{"formula": "CuNiCo4", "sg": "P3m1, No. 156", "xc": "r²SCAN", "formation energy [eV/atom]": 0.01}
{"formula": "Ni4Pt3Fe", "sg": "Immm, No. 71", "case": "(010)-oriented surface, 7.5 Å slab", "xc": "HSE06", "theoretical band gap [eV]": 0.00}